With r2SCAN-D4/SMD//B3LYP-D4, we obtain for the aqueous cleavage of the Si-O bond of Si(CH=CH2)(OH)2-OSiH3 (a cluster model of a low-k film or a silane's monolayer) by HF with H3O⁺ (3 further explicit waters, etchant at 1 mol/L, its parts already together, associative path) (remark: this method missed its lab check; the change with temperature is unreliable) a lg(k/s⁻¹) per bond from Eyring theory at 80 °C and c(preassociated etchant) = 1 mol/L of 2.2.

With r2SCAN, we obtain for the hydrogen–titanium complex (H$_{i}$–Ti$_{Si}$) in beta-Si$_{3}$N$_{4}$ [#176] (charge -2, Cs symmetry, local vibrational mode: the 3rd highest of 7) a fraction of the mode's kinetic energy localized on the defect's H atom of 0.94, a squared amplitude of the normalised mass-weighted eigenvector on one N atom at a distance of 2.12 Å from the defect H of 0.03 and an angle between the c axis and the displacement of the defect H atom of 89 deg.